Q: What does rev-vdW-DF2//r2SCAN+rVV10 give for W(CO)6 adsorbed on a full inhibitor layer of aniline (bound by aniline → C6H6N* + ½ H2; 4.5 per nm²), less one molecule per cell, on bare TiN(100) surface (1.78 nm² supercell) (remark: not checked against measurements)?
A: The molecular E_ads, negative for exothermic adsorption is -0.49 eV.

Q: What does optB88-vdW//r2SCAN+rVV10 give for bis(tert-butylimido)bis(dimethylamido)molybdenum adsorbed on a full inhibitor layer of aniline (bound by aniline → C6H6N* + ½ H2; 2.7 per nm²), less one molecule per cell, on clean tungsten (110) surface (1.48 nm² supercell) (remark: not checked against measurements)?
A: The molecular E_ads, negative for exothermic adsorption is -1.36 eV.

Task: estimate the rev-vdW-DF2//r2SCAN+rVV10 result for (cyclopentadienyl)tris(dimethylamido)hafnium adsorbed on a full inhibitor layer of butyltrihydroxysilane (bound by Si(nBu)(OH)3 → SiC4H11O3* + ½ H2; 5.1 per nm²) on clean ruthenium (0001) surface (1.57 nm² supercell) (remark: not checked against measurements).
Answer: molecular E_ads, negative for exothermic adsorption -0.64 eV

Task: estimate the r2SCAN+rVV10 result for diethylzinc adsorbed on a full inhibitor layer of aniline (bound by aniline + OH* → C6H6N* + H2O; 4.2 per nm²), less one molecule per cell, on amorphous HfO2 with 6.7 OH/nm² (1.19 nm² supercell) (remark: not checked against measurements; one patch of a glass that a learned potential made).
Answer: molecular E_ads, negative for exothermic adsorption -0.80 eV